{"formula": "indium aluminum arsenide (InAl₅As₆)", "sg": "No. 25", "xc": "DFT (PBE)", "calculated smallest direct gap [eV]": 1.301}